adsorbed Co monomer on Cu(100) stretched biaxially by 3% | r2SCAN+rVV10 | shortest distance to an Cu atom at the most stable adsorption site: 2.39 Å | vertical distance above the outermost atom of the clean surface, at the minimum-energy site: 1.48 Å | Bader charge at the lowest-energy site: 0.14 e | absolute Hirshfeld spin moment of the adatom at its most stable site: 2.10 μB